r2SCAN gives Mn2Ni2Sn3 (#62) a theoretical Eg of 0.0 eV.